Computed values

Ag$_{2}$CuSnS$_{4}$ (I$\bar{4}$) was studied in DFT (r2SCAN), where its stiffness matrix element C$_{16}$ equals -0.6 GPa.
Y$_{3}$In$_{5}$S$_{12}$ (P2$_{1}$/m) was studied in DFT (r2SCAN), where its stiffness matrix element C$_{46}$ equals -2.6 GPa.